Calculated properties

Crystal, Space group, System, Method, Strain energy E_s [meV/atom], Direction-averaged in-plane stress σ_ip (positive for tension) [GPa]
Rb2PtS2, Immm, "biaxial ε_∥ = +1.5%, (001) plane", PBE, 3.281, 1.350